Simulation summary

Within r2SCAN, the lanthanum scandium nickel germanide LaScNi2Ge2 in No. 164 is found to have a colour parameter L* of 71, a CIELAB a* of 2, a b* value of -2 and a CIELAB chroma C* of 2. Within r2SCAN, BaNi2P2 in I4/mmm is found to have a colour parameter L* of 62, a CIELAB a* of 6, a b* value of -1 and a CIELAB chroma C* of 6.